Calculated properties

At the detailed balance with unit sticking on optB88-vdW//rev-vdW-DF2 level, SiBr$_{3}$CH$_{3}$ on Mo(110) (remark: the same calculation in rev-vdW-DF2 missed its lab check on binding energies) shows a log₁₀ of the desorption rate coefficient in s⁻¹ at 200 °C of 5.8, a log₁₀ of the desorption rate coefficient in s⁻¹ at 300 °C of 7.6 and a log₁₀ of the desorption rate coefficient in s⁻¹ at 400 °C of 8.8.
At the detailed balance with unit sticking on rev-vdW-DF2 level, RuO4 adsorbed on Ru(10-15) (remark: this method missed its lab check on binding energies) shows a log₁₀ of the desorption rate coefficient in s⁻¹ at 200 °C of -52.1, a log₁₀ of the desorption rate coefficient in s⁻¹ at 300 °C of -40.0 and a log₁₀ of the desorption rate coefficient in s⁻¹ at 400 °C of -31.6.